{"compound": "W-substituted orthorhombic Pca2_1 Hf₀.₅Zr₀.₅O₂ (W on 12.5% of cation sites) compensated by vacancies on 6.25% of cation sites", "system": "mechanically free, single Zr₁₄Hf₁₂W₄O₆₄ SQS, monodomain, long axis as 1, polarization as 3, sign of P taken from the fluorite reference", "method": "GGA-PBEsol", "remark": "not checked against measurements; the polar phase is strongly distorted", "C11 [GPa]": 216, "C22 [GPa]": 291, "C33 [GPa]": 284, "C23 [GPa]": 114, "C13 [GPa]": 67, "C12 [GPa]": 110}
{"compound": "wurtzite Al₀.₆₇Sc₀.₃₃N alloyed with Lu at 16.7% of the cation sites", "system": "zero external stress, random alloy modelled by one Al₂₄Sc₁₆Lu₈N₄₈ SQS, no domain walls", "method": "r2SCAN+rVV10", "remark": "not checked against measurements", "C11 [GPa]": 270, "C12 [GPa]": 155, "C13 [GPa]": 136, "C33 [GPa]": 156, "C44 [GPa]": 104}
{"compound": "polar orthorhombic (Pca21) Hf0.75Zr0.25O2", "system": "stress-free, one quasi-random Hf24Zr8O64 cell, single domain, axis 1 the long one and 3 along the polarization as counted from fluorite", "method": "r2SCAN meta-GGA", "remark": "not checked against measurements", "C11 [GPa]": 382, "C22 [GPa]": 411, "C33 [GPa]": 403, "C23 [GPa]": 132, "C13 [GPa]": 110, "C12 [GPa]": 146}
{"compound": "wurtzite AlN with Mg on 25% of the cation sites and V on 12.5% of the cation sites", "system": "stress-free, one quasi-random Al30Mg12V6N48 cell, single domain", "method": "HSE06 hybrid DFT", "remark": "not checked against measurements", "C11 [GPa]": 317, "C12 [GPa]": 127, "C13 [GPa]": 111, "C33 [GPa]": 251, "C44 [GPa]": 95}
{"compound": "polar orthorhombic HfO₂ (space group Pca2_1) with 12.5% of the cations replaced by Lu and 12.5% by Nb", "system": "mechanically free, single Hf₂₄Lu₄Nb₄O₆₄ SQS, monodomain, long axis as 1, polarization as 3, sign of P taken from the fluorite reference", "method": "r2SCAN+rVV10", "remark": "not checked against measurements", "C11 [GPa]": 372, "C22 [GPa]": 395, "C33 [GPa]": 382, "C23 [GPa]": 127, "C13 [GPa]": 108, "C12 [GPa]": 142}
{"compound": "Zn-substituted polar orthorhombic Hf₀.₅Zr₀.₅O₂ with Zn on 3.12% of cation sites and 1.56% of the O sites vacant to compensate it", "system": "(001) layer strained biaxially by -2%, random alloy modelled by a single Zr₁₆Hf₁₅ZnO₆₃ SQS, no domain walls, long axis as 1 and polarization direction as 3, fluorite taken as the nonpolar reference", "method": "DFT-LDA", "remark": "not checked against measurements", "C11 [GPa]": 444, "C22 [GPa]": 393, "C33 [GPa]": 417, "C23 [GPa]": 155, "C13 [GPa]": 151, "C12 [GPa]": 206}
{"compound": "wurtzite-type GaN with magnesium substituted on 8.33% and silicon on 8.33% of the cation sites", "system": "zero external stress, random alloy modelled by one Ga₄₀Mg₄Si₄N₄₈ SQS, no domain walls", "method": "GGA-PBEsol", "remark": "not checked against measurements", "C11 [GPa]": 332, "C12 [GPa]": 125, "C13 [GPa]": 93, "C33 [GPa]": 359, "C44 [GPa]": 88}
{"compound": "Ca-substituted polar orthorhombic HfO₂ with Ca on 3.12% of cation sites and 1.56% of the O sites vacant to compensate it", "system": "(001) layer strained biaxially by -3%, random alloy modelled by a single Hf₃₁CaO₆₃ SQS, no domain walls, long axis as 1 and polarization direction as 3, fluorite taken as the nonpolar reference", "method": "GGA-PBEsol", "remark": "not checked against measurements", "C11 [GPa]": 459, "C22 [GPa]": 386, "C33 [GPa]": 426, "C23 [GPa]": 159, "C13 [GPa]": 154, "C12 [GPa]": 216}
{"compound": "wurtzite-type AlN with calcium substituted on 8.33% and zirconium on 8.33% of the cation sites", "system": "(0001) monodomain film, in-plane biaxial strain +2%, a single quasi-random Al₄₀Ca₄Zr₄N₄₈ configuration", "method": "GGA-PBEsol", "remark": "not checked against measurements", "C11 [GPa]": 285, "C12 [GPa]": 117, "C13 [GPa]": 111, "C33 [GPa]": 217, "C44 [GPa]": 101}
{"compound": "wurtzite GaN alloyed with In at 33.3% of the cation sites", "system": "(0001) monodomain film, in-plane biaxial strain -2%, a single quasi-random Ga₃₂In₁₆N₄₈ configuration", "method": "GGA-PBEsol", "remark": "not checked against measurements", "C11 [GPa]": 312, "C12 [GPa]": 144, "C13 [GPa]": 102, "C33 [GPa]": 351, "C44 [GPa]": 69}
{"compound": "polar orthorhombic (Pca21) Hf0.5Zr0.5O2 with Ba on 3.12% of the cation sites and compensating vacancies on 1.56% of the O sites", "system": "(111) film at +3% biaxial strain, one quasi-random Zr16Hf15BaO63 cell, single domain, axis 1 the long one and 3 along the polarization as counted from fluorite", "method": "r2SCAN meta-GGA", "remark": "not checked against measurements", "C11 [GPa]": 76, "C22 [GPa]": 307, "C33 [GPa]": 305, "C23 [GPa]": 68, "C13 [GPa]": -22, "C12 [GPa]": 6}
{"compound": "wurtzite ZnS with Cd on 25% of the cation sites", "system": "stress-free, one quasi-random Zn36Cd12S48 cell, single domain", "method": "r2SCAN meta-GGA", "remark": "not checked against measurements", "C11 [GPa]": 113, "C12 [GPa]": 57, "C13 [GPa]": 46, "C33 [GPa]": 132, "C44 [GPa]": 25}
{"compound": "wurtzite-type GaN with calcium substituted on 16.7% and tantalum on 8.33% of the cation sites", "system": "zero external stress, random alloy modelled by one Ga₃₆Ca₈Ta₄N₄₈ SQS, no domain walls", "method": "HSE06 hybrid DFT", "remark": "not checked against measurements", "C11 [GPa]": 267, "C12 [GPa]": 119, "C13 [GPa]": 103, "C33 [GPa]": 253, "C44 [GPa]": 70}
{"compound": "polar orthorhombic (Pca21) Hf0.5Zr0.5O2 with Y on 6.25% of the cation sites and compensating vacancies on 1.56% of the O sites", "system": "(111) film at +2% biaxial strain, one quasi-random Hf15Zr15Y2O63 cell, single domain, axis 1 the long one and 3 along the polarization as counted from fluorite", "method": "GGA-PBEsol", "remark": "not checked against measurements", "C11 [GPa]": 293, "C22 [GPa]": 355, "C33 [GPa]": 355, "C23 [GPa]": 111, "C13 [GPa]": 85, "C12 [GPa]": 108}
{"compound": "wurtzite-type AlN with zinc substituted on 4.17% and germanium on 4.17% of the cation sites", "system": "zero external stress, random alloy modelled by one Al₄₄Zn₂Ge₂N₄₈ SQS, no domain walls", "method": "DFT-LDA", "remark": "not checked against measurements", "C11 [GPa]": 389, "C12 [GPa]": 142, "C13 [GPa]": 111, "C33 [GPa]": 373, "C44 [GPa]": 112}
{"compound": "Hf₀.₅Zr₀.₅O₂ in the polar orthorhombic phase (space group Pca2_1, No. 29) with uncompensated V_O on 3.12% of O sites", "system": "(111) layer strained biaxially by +2%, random alloy modelled by a single Hf₁₆Zr₁₆O₆₂ SQS, no domain walls, long axis as 1 and polarization direction as 3, fluorite taken as the nonpolar reference", "method": "GGA-PBEsol", "remark": "not checked against measurements", "C11 [GPa]": 313, "C22 [GPa]": 353, "C33 [GPa]": 333, "C23 [GPa]": 108, "C13 [GPa]": 88, "C12 [GPa]": 116}